DFT results

Compound & Space group & Functional & Result \\
\hline
hexagonal PaS₃O₁₂ & P6₃/m & r2SCAN & total DOS at the Fermi energy calculated with SOC 0.48 per eV per atom \\
TaVRh & Amm2 & r2SCAN & total DOS at the Fermi energy calculated with SOC 0.95 per eV per atom; binding energy per atom relative to free atoms (SOC included) 6.18 eV/atom \\
tetragonal lanthanum chromium platinum arsenide (La₂CrPt₃As₄) & P4̄m2 & r2SCAN & total DOS at the Fermi energy calculated with SOC 0.33 per eV per atom \\
tetragonal MgZrSn intermetallic & P4/nmm & r2SCAN & total DOS at the Fermi energy calculated with SOC 0.42 per eV per atom \\
monoclinic iron gold fluoride (FeAu₂F₈) & P2₁/c & r2SCAN+U & total DOS at the Fermi energy calculated with SOC 0.29 per eV per atom \\
tetragonal Ta₄CoCu intermetallic & P4/mcc & r2SCAN & total DOS at the Fermi energy calculated with SOC 0.99 per eV per atom; binding energy per atom relative to free atoms (SOC included) 6.52 eV/atom \\
orthorhombic PtRu₂Mg₃Y₂Gd & Amm2 & r2SCAN & total DOS at the Fermi energy calculated with SOC 0.30 per eV per atom \\
triclinic silver palladium telluride (AgPdTe₃) & P1̄ & r2SCAN+rVV10 & total DOS at the Fermi energy calculated with SOC 0.39 per eV per atom \\
tetragonal HfZr₄Zn₃ intermetallic & P4/mmm & r2SCAN & total DOS at the Fermi energy calculated with SOC 0.68 per eV per atom; binding energy per atom relative to free atoms (SOC included) 4.32 eV/atom \\
orthorhombic W₂CoIr₅ intermetallic & Amm2 & r2SCAN & total DOS at the Fermi energy calculated with SOC 0.60 per eV per atom; binding energy per atom relative to free atoms (SOC included) 6.77 eV/atom \\
hexagonal titanium nickel antimonide (Ti₆NiSb₂) & P6̄2m & r2SCAN & total DOS at the Fermi energy calculated with SOC 0.65 per eV per atom \\
tetragonal lanthanum tin carbide (La₄Sn₂C) & I4/mmm & r2SCAN & total DOS at the Fermi energy calculated with SOC 0.13 per eV per atom \\